Simulation summary

At the r2SCAN+rVV10 level, H2S adsorbed on α-cristobalite SiO2(101) with 4.9 single silanols per nm² (coverage 0.61 per nm², intact) shows a deformation energy of the surface of 0.08 eV, a deformation energy of the adsorbate of 0.00 eV, an interaction energy of the deformed adsorbate and surface of -0.49 eV, a nonlocal dispersion term of the adsorption energy of -0.11 eV, a zero-point energy change on adsorption of 0.06 eV and a highest harmonic wavenumber of the adsorbate of 2672 cm-1.

At the r2SCAN+rVV10 level, Si(100)-(2×1) with one H on each dimer atom and adsorbed H2 (coverage 0.85 per nm², intact) shows a deformation energy of the surface of 0.00 eV, a deformation energy of the adsorbate of 0.00 eV, an interaction energy of the deformed adsorbate and surface of -0.04 eV, a nonlocal dispersion term of the adsorption energy of -0.04 eV, a zero-point energy change on adsorption of 0.04 eV and a highest harmonic wavenumber of the adsorbate of 4394 cm-1.